r2SCAN ΔSCF on r2SCAN+rVV10 geometries predicts that a Pt atom (in C9H15Pt; bonded to 8 C) of the adsorbed product of the step Pt(MeCp)Me3 → C9H15Pt* + H* (Pt(MeCp)Me3 dissociates at a C-H bond of the ring's methyl) on bare (111)-oriented platinum surface (surface concentration Γ = 0.94 nm⁻²) (remark: its lab check passed, but had no case like this; the program warned about the relaxation's electronic state; the product may have lower forms; a charge-transfer final state, so the main line may lie higher; less sure for a transition metal in a compound) has a Pt 4f7/2 binding energy (referenced to the Fermi level, calibrated to one measured line) of 73.08 eV, an E_B(Pt 4f7/2) − E_B(substrate Pt 4f7/2) of 2.02 eV and a screening component of the substrate-referenced platinum 4f7/2 binding-energy shift of 1.03 eV.